First-principles data

DFT-PBEsol run on GeSi2 in Imm2, -0.8% biaxial strain in the (001) plane finished: energy relative to the unstrained cell = 1.375 meV/atom, mean in-plane stress, positive in tension = -1.290 GPa
DFT-r2SCAN run on Cu6STe5 in Pmm2, +1.5% biaxial strain in the (001) plane (remark: doubtful: it includes the strain energy of another functional's geometry) finished: energy relative to the unstrained cell = 0.287 meV/atom
DFT-PBEsol run on NaNbS2 in P63/mmc finished: theoretical band gap = 0.59 eV
BLYP run on Ba2ZrSnO6 in P4/mmm, P4/mmm order with 33% unlike pairs finished: volume = 15.6 Å³ per atom